DFT results

interstitial N2 in amorphous InGaZnO_x (In:Ga:Zn = 1:1:2), EF = E_CBM, with respect to N2(g), site bordering a void, geometry at charge 0: N2 molecule, both N atoms without metal bonds by HSE06 (remark: a learned potential made the glass; not checked against measurements; without dispersion; one site in one model) -> formation energy of the defect in the 0 charge state 1.14 eV
lone Cu adatom on the In-alloyed Co(0001) surface, with In in 25% of top-layer sites by RPBE (remark: the added element's arrangement is assumed) -> minimum adatom–Co distance at the TS of the lowest-barrier hop 2.30 Å, vertical distance above the clean surface's outermost atom at the saddle of the minimum-barrier hop 1.20 Å, Bader charge at the transition state for the most favourable hop -0.03 e, absolute Hirshfeld spin moment of the adatom at the saddle point of the easiest hop 0.03 μB
gaseous TaH2Cl2, name: dichlorodihydridotantalum by PBE0-D3(BJ)//ωB97X-D3(BJ) (remark: not checked against measurements) -> vertical ionization potential 7.96 eV, adiabatic ionization potential 7.70 eV, vertical electron affinity EA_v 1.13 eV, adiabatic electron affinity 1.39 eV, vertical electron detachment energy of the anion 1.82 eV
orthorhombic Pca2_1 HfO2 with La and Al on 3.12% and 3.12% of the cation sites and compensating V_O on 1.56% of the O sites, cell relaxed to zero stress, single Hf30LaAlO63 SQS, all units switched together via the tetragonal structure by HSE06 on r²SCAN+rVV10 geometries (remark: the tetragonal structure is distorted) -> calculated bandgap (at the transition state) 5.4 eV
Zn-Zr co-doped wurtzite GaN with 16.7% Zn and 16.7% Zr on the cation sites, (0001)-oriented film at +2% biaxial strain, single Ga32Zn8Zr8N48 special quasirandom structure by r²SCAN+rVV10 (remark: not checked against measurements) -> basal-plane static dielectric constant at fixed strain 11.87, static dielectric constant parallel to c at constant strain, ε∥^S 16.46
N on O's site in amorphous In-Ga oxide (In:Ga = 1:1), at an O site originally bonded to Ga at 1.98 Å, Ga at 2.04 Å, In at 2.16 Å, In at 2.54 Å by r²SCAN (remark: a learned potential made the glass; not checked against measurements, and a related check on crystals missed; one site in one model) -> E(+1/−1) - E_VBM 0.90 eV
bare W(110), Mo(CO)6 adsorbed on a full inhibitor layer of 2,2,6,6-tetramethyl-3,5-heptanedione (enol) (bound by Hthd → C11H19O2* + ½ H2; 1.3 per nm²), less one molecule per cell,, 1.48 nm² cell by transition-state theory on r²SCAN+rVV10 (remark: not checked against measurements; the adsorbed molecule has taken so much charge that it has all but reacted; with estimated vibrations) -> Arrhenius parameter Ea of molecular desorption at 250 °C 5.77 eV, log10 of the desorption prefactor of the molecularly adsorbed species in s⁻¹ at 250 °C 19.5, log10(k_des/s⁻¹) for molecular desorption at 150 °C -49.3, log10(k_des/s⁻¹) for molecular desorption at 250 °C -36.1, log10(k_des/s⁻¹) for molecular desorption at 350 °C -27.2
an adlayer of atomic C on N-terminated ε-TaN(10-11), 1.12 nm² cell by r²SCAN+rVV10//rev-vdW-DF2 (remark: not checked against measurements; lies above a mixture of thinner and denser layers in rev-vdW-DF2) -> average formation energy per adsorbate at a coverage of 4.5 nm⁻², relative to gas-phase CH4 and H2 2.35 eV, average formation energy per adsorbate at a coverage of 5.4 nm⁻², relative to gas-phase CH4 and H2 2.56 eV
amorphous Al2O3 with 7.2 OH per nm², bis(ethylcyclopentadienyl)ruthenium adsorbed on a full inhibitor layer of bis(dimethylamino)dimethylsilane (bound by SiMe2(NMe2)2 + H* → SiC4H12N* + C2H7N; 1.8 per nm²), 1.11 nm² cell by transition-state theory on HSE06-D3(BJ)//r²SCAN+rVV10 (remark: not checked against measurements; one patch of a glass that a learned potential made; the slab has a lower form; with estimated vibrations) -> Arrhenius parameter Ea of molecular desorption at 250 °C 0.65 eV, log10(k_des/s⁻¹) for molecular desorption at 150 °C 10.4, log10(k_des/s⁻¹) for molecular desorption at 250 °C 11.9, log10(k_des/s⁻¹) for molecular desorption at 350 °C 12.9
the gas-phase oxidative addition Ir(acac) + H2 → IrH2(acac), acac: acetylacetonate by collision theory for hard spheres 5 Å across (remark: not checked against measurements; no saddle was found, and the real rate may be far lower; may be far slower at low pressure) -> upper-bound log₁₀[k∞(100 °C)/(cm³ molec⁻¹ s⁻¹)] -8.8, upper-bound log₁₀[k∞(200 °C)/(cm³ molec⁻¹ s⁻¹)] -8.8, upper-bound log₁₀[k∞(300 °C)/(cm³ molec⁻¹ s⁻¹)] -8.7, upper-bound log₁₀[k∞(400 °C)/(cm³ molec⁻¹ s⁻¹)] -8.7
gaseous PdF4⁺, doublet, in loosely held pieces, cation of: palladium tetrafluoride by ωB97X-D3(BJ) (remark: a ground state's spin is unsure) -> net atomic charge of palladium in the Hirshfeld scheme 1.16 e, minimum Hirshfeld charge on a single F atom -0.16 e, Hirshfeld charge of the most positive fluorine atom 0.10 e, Hirshfeld spin on Pd 0.70, lowest Hirshfeld spin population (Nα − Nβ) on one F atom 0.00, maximum Hirshfeld spin population on a single F atom 0.15
ZrB2 (P6/mmm), AlB2 structure, sheared on the (11-22) plane in the [-1-123] direction, all other stresses zero by r²SCAN -> stiffness of the softest long-wavelength acoustic mode at a shear strain of 28% 34.8 GPa
gas-phase reaction Al(CH3CH(CH2)CH3)2(CH3O) → Al(CH3CH(CH2)CH3)(CH3CHCH2)(CH3O) + CH3 by r²SCAN-D4//PBE0-D3(BJ) (remark: not checked against measurements) -> ΔH_298K of reaction 291.1 kJ/mol
H-terminated Si(111) (one H per surface Si atom), etch step (*Si)3Si• + CHF3(g) → (*Si)3SiF + CHF2(g) (the dangling bond taking F from CHF3), 1.15 nm² slab model by transition-state theory on HSE06-D3(BJ)//r²SCAN+rVV10 (remark: this method missed its lab check on barriers; semilocal DFT tends to lower or remove radicals' barriers) -> log10 of the reaction rate per free site in s⁻¹ from the gas phase at 1 Torr and 25 °C -19.1, log10 of the reaction rate per free site in s⁻¹ from the gas phase at 1 Torr and 250 °C -9.5, log10 of the reaction rate per free site in s⁻¹ from the gas phase at 1 Torr and 600 °C -4.2, log10 of the rate constant in s⁻¹ for reaction from the adsorbed state at 25 °C -10.6
zinc-blende SiGe, hafnium hopping between interstitial positions, an ordered alloy, path: the lowest for long-range travel, charge +1 by r²SCAN (remark: a change of spin could lower the barrier; a rival form or path lies close; not checked against measurements) -> diffusion barrier at -1.5% volume change under isotropic (hydrostatic) strain 2.234 eV, diffusion barrier at +1.5% volume change under isotropic (hydrostatic) strain 2.047 eV, activation energy for migration in the most favorable orientation, (001) biaxial strain of -2% 2.229 eV, activation energy for migration in the most favorable orientation, (001) biaxial strain of +2% 1.908 eV, diffusion barrier for the most favourable orientation under uniaxial [110] loading, strain -1% 2.145 eV, diffusion barrier for the most favourable orientation under uniaxial [110] loading, strain +1% 2.072 eV
bare m-ZrO2(-111) surface, ordered monolayer of the carboxylic acid C19H38O2 (R-COOH → RCOO* + H*, R = octadecyl, H* on a surface anion), 2-molecule cell, 4.51 molecules/nm² by rev-vdW-DF2 (remark: this kind of calculation missed its lab check) -> d_SAM (top uncoated-surface atom to top adsorbate atom, excl. H) 19.0 Å